Calculated properties

According to transition-state theory on rev-vdW-DF2 with r²SCAN+rVV10's prefactor, Hf/1T-HfS₂ monolayer (single adatom) (remark: the same calculation in r2SCAN+rVV10 missed its lab check on barriers) has a k_hop per path along the easiest direction (T = 25 °C) of 0.19 s⁻¹, a k_hop per path along the easiest direction (T = 100 °C) of 89 s⁻¹, a k_hop per path along the easiest direction (T = 250 °C) of 98000 s⁻¹ and a k_hop per path along the easiest direction (T = 400 °C) of 4.8e+06 s⁻¹.
At the transition-state theory on r²SCAN+rVV10 with PBEsol's prefactor level, an yttrium adatom on hafnium (0001) (remark: this method missed its lab check on barriers; the slab's magnetism may be an artefact; only a scale, as the barrier is under 3 kT) shows a k_hop per path along the easiest direction (T = 25 °C) of 5.8e+11 s⁻¹, a k_hop per path along the easiest direction (T = 100 °C) of 7.3e+11 s⁻¹, a k_hop per path along the easiest direction (T = 250 °C) of 9.4e+11 s⁻¹ and a k_hop per path along the easiest direction (T = 400 °C) of 1.1e+12 s⁻¹.
At the transition-state theory on r²SCAN+rVV10 level, a germanium adatom on zinc (0001) (remark: this method missed its lab check on barriers; only a scale, as the barrier is under 3 kT) shows a k_hop per path along the easiest direction (T = 250 °C) of 2.1e+11 s⁻¹ and a k_hop per path along the easiest direction (T = 400 °C) of 3.7e+11 s⁻¹.
At the transition-state theory on rev-vdW-DF2 level, Bi/H/Si(100)-(2×1) (single Bi adatom, one H per dimer atom) (remark: the same calculation in r2SCAN+rVV10 missed its lab check on barriers; the prefactor is assumed, and may be tenfold off) shows a k_hop per path along the easiest direction (T = 25 °C) of 9.4e-17 s⁻¹, a k_hop per path along the easiest direction (T = 100 °C) of 7.3e-11 s⁻¹, a k_hop per path along the easiest direction (T = 250 °C) of 0.00041 s⁻¹ and a k_hop per path along the easiest direction (T = 400 °C) of 2.4 s⁻¹.
According to transition-state theory on r²SCAN+rVV10, a magnesium adatom on copper (110) (remark: this method missed its lab check on barriers; only a scale, as the barrier is under 3 kT) has a k_hop per path along the easiest direction (T = 250 °C) of 1.6e+11 s⁻¹ and a k_hop per path along the easiest direction (T = 400 °C) of 3e+11 s⁻¹.
According to transition-state theory on PBEsol with r²SCAN+rVV10's prefactor, an iron adatom on rhenium (0001) (remark: the same calculation in r2SCAN+rVV10 missed its lab check on barriers) has a k_hop per path along the easiest direction (T = 25 °C) of 1.1e+08 s⁻¹, a k_hop per path along the easiest direction (T = 100 °C) of 8.4e+08 s⁻¹, a k_hop per path along the easiest direction (T = 250 °C) of 8.4e+09 s⁻¹ and a k_hop per path along the easiest direction (T = 400 °C) of 3e+10 s⁻¹.
According to transition-state theory on rev-vdW-DF2 with r²SCAN+rVV10's prefactor, Ag/1T-SnS₂ monolayer (single adatom) (remark: the same calculation in r2SCAN+rVV10 missed its lab check on barriers) has a k_hop per path along the easiest direction (T = 25 °C) of 3.8e+07 s⁻¹, a k_hop per path along the easiest direction (T = 100 °C) of 3.4e+08 s⁻¹, a k_hop per path along the easiest direction (T = 250 °C) of 4.1e+09 s⁻¹ and a k_hop per path along the easiest direction (T = 400 °C) of 1.6e+10 s⁻¹.
At the transition-state theory on r²SCAN+rVV10 level, a lone silver adatom on a hexagonal BN monolayer (remark: this method missed its lab check on barriers; the search for paths was incomplete; the prefactor is assumed, and may be tenfold off; only a scale, as the barrier is under 3 kT) shows a k_hop per path along the easiest direction (T = 25 °C) of 5.1e+12 s⁻¹, a k_hop per path along the easiest direction (T = 100 °C) of 6.7e+12 s⁻¹, a k_hop per path along the easiest direction (T = 250 °C) of 9.8e+12 s⁻¹ and a k_hop per path along the easiest direction (T = 400 °C) of 1.3e+13 s⁻¹.